Calculated properties

Formula & Space group & Case & Functional & Remark & Result \\
\hline
reaction Ir(C2H4)2(Cp)* + O* → Ir(cyclo[CCHCHCHCH])(C2H4)2* + OH* on Ir(211) & - & - & optB88-vdW//rev-vdW-DF2 & the same calculation in rev-vdW-DF2 missed its lab check; an adsorbate's ring lies on the surface, and has nearly left its metal; the barrier may be too low, as DFT didn't follow the whole path; the barrier may be far too high, as the path may not begin at the reactant's lowest pose & activation barrier from the separately adsorbed reactants 2.05 eV \\
Si$_{2}$CN$_{4}$ (silicon carbodiimide nitride) & Aea2 & Ni at an interstitial site & hybrid DFT (HSE06) & - & distance from the Ni atom to its nearest neighbour, N (charge +2) 2.07 Å; distance from the Ni atom to its nearest neighbour, N (charge +1) 2.08 Å; distance from the Ni atom to its nearest neighbour, C (charge 0) 1.86 Å; distance from the Ni atom to its nearest neighbour, C (charge -1) 1.82 Å; distance from the Ni atom to its nearest neighbour, C (charge -2) 1.86 Å; distance from the Ni atom to its nearest neighbour, C (charge -3) 1.81 Å \\
wurtzite AlN & P63mc & Zr on Al's site next to Zr on Al's site, charge -1, spin 1/2, about Cs symmetry, nucleus: Zr with 5 N at 2.10 to 2.79 Å, part of the defect, 2.79 Å from the atom with the most spin & DD-PBE0 on HSE06 geometries & hardly checked against measurements for such a metal; the orbital term is left out, and may be large; the isotropic part lacks core polarization & axial ⁹¹Zr hyperfine coupling b (A∥ = a + 2b) -14.2 MHz \\
(2×1)-reconstructed Si(100) surface with each dimer capped by one NH$_{2}$ and one H and all NH$_{2}$ on the same side of the row & - & band of the symmetric Si-N stretch of NH bonded to two Si (mixed with the rock of CH3 bonded to Si; Si-C stretch of CH3 bonded to Si; one mode per cell) at the reacting site after the step N-H* + SiMe3(NMe2) → N-SiMe3* + HNMe2, slab model with a cell area of 1.2 nm² & DFT-PBEsol & the product may have lower forms & mean length of the stretching bonds 1.738 Å \\
Ru (elemental ruthenium) & P6$_{3}$/mmc & W solute atom at the (0001) surface, unreconstructed, B-type step (close-packed, triangular microfacet) on the vicinal (01$\bar{1}$9) surface, mean terrace width 10.5 Å, alternating A and B steps, one W per 8.1 Å of step edge, W adatom at an fcc hollow site on the terrace & DFT-PBEsol & - & magnetic moment of W 0.0 μB \\
amorphous Si$_{2}$N$_{2}$O with 1.7 × 10¹⁴ NH$_{2}$/cm², 3.4 × 10¹⁴ OH/cm² and 3.4 × 10¹⁴ NH/cm² & - & etch step (*NH)2(*O)Si(OH) + HF(g) → (*NH)2(*O)SiF + H2O(g) (HF replacing OH), site: Si, initial bonds: O 1.62 Å, O 1.66 Å, N 1.70 Å, N 1.73 Å, bond broken: 1.62 Å, cell area: 1.18 nm² & RPBE//r2SCAN+rVV10 & not checked against measurements; one patch of a glass that a learned potential made; one site of one small amorphous model; the surface is metastable, as it has a lower form & adsorption energy before reaction (negative if bound) -0.48 eV \\
decomposition of CH$_{3}$OH* into CH$_{2}$OH* and H* over the Mo/Si-terminated (110) facet of MoSi$_{2}$ in its tetragonal phase & - & - & harmonic transition-state theory on rev-vdW-DF2 & this method missed its lab check on barriers; the barrier may be too low, as DFT didn't follow the whole path & log10 of the forward rate constant in s⁻¹ (200 °C) 0.6; log10 of the forward rate constant in s⁻¹ (300 °C) 2.7; log10 of the forward rate constant in s⁻¹ (400 °C) 4.2; log10 of the backward rate constant in s⁻¹ (300 °C, per site at unit coverages) 6.3; log10 of the reaction probability per collision from the gas (300 °C) -6.3 \\
amorphous In-Ga-Zn oxide (In:Ga:Zn = 5:1:6) & - & O atom (bonded to 3 In and 1 Zn; to 3 In without the defect; 2.72 Å from the defect) at an O vacancy with one H 2.5 Å away (charge -1; as H on metal; the missing O was bonded to 3 In; the metals nearest to the vacant site are In at 1.9 Å, In at 2.2 Å, In at 2.4 Å, In at 2.5 Å and Ga at 3.6 Å) & LAK on r2SCAN geometries & such values missed their lab check; a learned potential made the glass; it may ionize in a larger cell; metals trap two of the electrons, and in HSE06 such forms are almost never as stable as charge +1; includes a lasting rearrangement of the glass & quadrupole coupling C_Q of ¹⁷O 1.73 MHz \\
bare (111)-oriented rhodium surface & - & O atom (in C5H7O2; bonded to C, and to 2 Rh of the surface) of the adsorbed product of the step Cu(acac)2 → Cu(acac)* + acac*, adsorption density 1.01 nm⁻² & RPBE ΔSCF on r2SCAN+rVV10 geometries & not checked against measurements; the product may have lower forms & core-level O 1s binding-energy shift (relative to O bonded to 2 H in gaseous H2O, after adding the adsorbate-free surface's work function) -4.45 eV \\
fluorinated β-Ga2O3(010), with 11.6 F per nm² & - & ligand transfer F* + SiCl2(CH3)2 → Cl* + SiFCl(CH3)2, which hands Cl to a top Ga atom (originally bonded to 3 F and 2 O), 1.37 nm² cell & RPBE//r2SCAN+rVV10 & not checked against measurements; the ligand ends on another atom; the surface is metastable, as it has a lower form & reaction energy (from the separated reactants to the separated products) -0.61 eV; desorption energy of the gaseous product -0.65 eV \\
AlH$_{2}$(CH$_{3}$) on the θ-CuAl$_{2}$(101) surface terminated by Al and Cu & - & - & rev-vdW-DF2 & - & shortest bond from adsorbate Al to surface Cu 2.44 Å; shortest bond from adsorbate Al to surface Al 2.76 Å; shortest bond from adsorbate H to surface Al 1.76 Å; Al-C bond length within the adsorbate 1.96 Å; C-H bond length within the adsorbate 1.10 Å; longest Al-H bond length within the adsorbate 1.75 Å \\
(001)-oriented polar orthorhombic Hf$_{0.5}$Zr$_{0.5}$O$_{2}$ film (space group Pca2_1) between two short-circuited TaC(110) electrodes & - & 8 cation layers, ordered alloy, rock-salt TaC strained to match the film, abrupt interfaces, single domain, polarization referenced to cubic fluorite & RPBE on r2SCAN+rVV10 geometries & not checked against measurements & out-of-plane electric field in the film (negative if it opposes the polarization) -6.3 MV/cm \\